Simulation summary

O interstitial defect in amorphous InGaZnO4, at a site where it rests at charge 0 as a peroxide ion, with O bonded to Ga at 2.04 Å, Zn at 2.16 Å, In at 2.27 Å, and O bonded to Ga at 2.06 Å, Ga at 2.15 Å, In at 2.42 Å
functional: r²SCAN
remark: a learned potential made the glass; not checked against measurements, and a related check on crystals missed; a single hole may be bound too weakly; one site in one model
effective Hubbard correlation energy U of the defect: -0.12 eV